Formula; Space group; Case; Theory; Remark; Result
tetragonal V₃Fe; P4/mmm; -; r²SCAN; -; N(E) within ~0.4 eV of E_F 0.708 states/eV per atom
tetragonal UMn₄P₂; P4₂/mnm; neutral Va_U defect, 28-atom supercell; r²SCAN; doubtful; "N(E) within ~0.4 eV of E_F 0.852 states/eV per atom; spin polarisation of the electronic states near the Fermi level -17.00 %; net spin magnetization integrated over the cell 17.79 μB; max. atomic spin moment m_s 1.953 μB"
orthorhombic Zr₅Rh₂Pt; Fmmm; -; SOGGA11; -; N(E) within ~0.4 eV of E_F 1.111 states/eV per atom
L10 NiPt; -; Cd_Pt defect, doped with 12.5% cadmium; vdW-DF-cx+SOC; -; "N(E) within ~0.4 eV of E_F 1.537 states/eV per atom; largest magnitude of the atomic orbital moment μ_L 0.070 μB"
monoclinic LaPd₈Cu₄; C2/m; Cd_Pd defect (12-fold site), on 1 of 16 sublattice sites; PBEsol; -; N(E) within ~0.4 eV of E_F 0.548 states/eV per atom
tetragonal YScIn₆; P4/mmm; -; r2SCAN+rVV10; -; N(E) within ~0.4 eV of E_F 0.398 states/eV per atom
orthorhombic HfTi₅Ga₆; Immm; -; PBEsol; -; "N(E) within ~0.4 eV of E_F 0.720 states/eV per atom; G_VRH 73.34 GPa; Young's modulus E in the Hill approximation 184.5 GPa; ν (Hill average) 0.258; polycrystalline longitudinal elastic wave velocity v_l 5.497 km s⁻¹; polycrystalline transverse sound velocity 3.140 km s⁻¹"
trigonal CoAg; P3m1; -; PBEsol; -; "N(E) within ~0.4 eV of E_F 0.711 states/eV per atom; spin polarisation of the electronic states near the Fermi level -57.09 %; max. atomic spin moment m_s 1.777 μB"
trigonal Co₂In₃; P-3m1; -; HSE06; -; "N(E) within ~0.4 eV of E_F 0.364 states/eV per atom; spin polarisation of the electronic states near the Fermi level -40.39 %; max. atomic spin moment m_s 1.785 μB"
PbSnS2; P3m1; -; r2SCAN+rVV10; -; N(E) within ~0.4 eV of E_F 0.034 states/eV per atom
orthorhombic La₅Pt₂Sn; Fmmm; -; r²SCAN; -; N(E) within ~0.4 eV of E_F 0.943 states/eV per atom
orthorhombic YPd₄Au₃; Pmma; Ag_Pd defect (site 1 of 2), on 1 of 16 sublattice sites; HSE06; -; N(E) within ~0.4 eV of E_F 0.241 states/eV per atom
rhombohedral WRu₃Ge₄; R3; -; HSE12s; -; N(E) within ~0.4 eV of E_F 0.444 states/eV per atom
trigonal RuAl₆Si₂; P31m; neutral Va_Si defect, 27-atom supercell; r2SCAN+SOC; -; N(E) within ~0.4 eV of E_F 0.344 states/eV per atom
tetragonal Co₃Si; I4/mmm; -; r²SCAN; -; "N(E) within ~0.4 eV of E_F 0.653 states/eV per atom; spin polarisation of the electronic states near the Fermi level -49.17 %; G_VRH 103.9 GPa; Young's modulus E in the Hill approximation 270.4 GPa; max. atomic spin moment m_s 1.790 μB; ν (Hill average) 0.301"
orthorhombic LaPd₂Ge; Pnma; Cu_Pd defect, on 1 of 16 sublattice sites; r2SCAN+SOC; -; N(E) within ~0.4 eV of E_F 0.398 states/eV per atom